Within r2SCAN, the [12̄10] symmetric tilt grain boundary with boundary plane (303̄7) in hcp Ru is found to have a minimum Ru-Ru internuclear distance of 2.44 angstrom.
RuAl (CsCl structure) Σ3 (111)[11̄0] STGB containing Ru substituted for Al (6.49 solutes per nm² of boundary) was studied in r2SCAN, where its minimum Ru-Ru internuclear distance equals 2.71 angstrom, its minimum Ru-Al distance equals 3.14 angstrom, its Q_Bader of solute Ru equals 0.00 e and its solute-induced expansion normal to the boundary (relative to the clean boundary) equals 0.15 angstrom.